Simulation summary

## cubic lanthanum orthochromite (211) surface, outermost layer half a layer of O, subsurface LaCrO
r²SCAN+U results
Cr magnetic moment (topmost sites, within atomic spheres): 2.10 Bohr magnetons

## orthorhombic bismuth tungsten oxide [Aea2], V_O, site 8b at 0.23 0.25 0.71, in the growth that favours it most
r²SCAN with HSE06 band edges results
remark: further charges may be stable; By its imaginary polar vibration the perfect crystal would distort at 0 K, and these numbers are for the undistorted form
defect formation energy of the +2 charge state for EF at the valence band edge: -3.92 eV
defect formation energy of the +1 charge state for EF at the valence band edge: -0.99 eV
defect formation energy of the 0 charge state for EF at the valence band edge: 1.54 eV

## alpha-quartz germanium oxide, N_O–N_O center
HSE06 hybrid DFT results
defect magnetic moment μ in the q = +1 state: 1 Bohr magnetons
defect magnetic moment μ in the q = 0 state: 0 Bohr magnetons
defect magnetic moment μ in the q = -2 state: 0 Bohr magnetons

## trigonal InLiMo3O8 [P3m1], Mg_In
HSE06 hybrid DFT results
remark: further charges may be stable
acceptor ionization energy (0/1−): 0.72 eV
Ec − ε(0/1−): 1.96 eV

## monoclinic CdCu2GeSSe3 [Cm], Ho_Cd, in the growth that favours it most
r²SCAN with HSE06 band edges results
formation energy ΔEf with the Fermi level at the center of the bandgap: 1.30 eV

## orthorhombic Ca2O4Ti [Pnma], Ti_Ca, site 4a at 0 0 0, in the growth that favours it most
r²SCAN with HSE06 band edges results
remark: further charges may be stable
defect formation energy of the +2 charge state for EF at the valence band edge: -6.28 eV
defect formation energy of the +1 charge state for EF at the valence band edge: -3.25 eV
defect formation energy of the 0 charge state for EF at the valence band edge: 1.28 eV
defect formation energy of the -1 charge state for EF at the valence band edge: 6.94 eV
defect formation energy of the -2 charge state for EF at the valence band edge: 13.42 eV

## monoclinic As3Be2PSi2 [C2], V_P
HSE06 hybrid DFT results
ε(1+/0) − Ev: 0.93 eV
donor ionization energy (1+/0): 0.67 eV
acceptor ionization energy (0/1−): 1.43 eV
Ec − ε(0/1−): 0.17 eV

## hexagonal magnesium chloride hydroxide [P6_3mc]
r²SCAN+rVV10 results
distance between the nearest oxygen and hydrogen atoms: 0.97 Å
distance between the nearest magnesium and oxygen atoms: 2.09 Å
distance between the nearest magnesium and chlorine atoms: 2.54 Å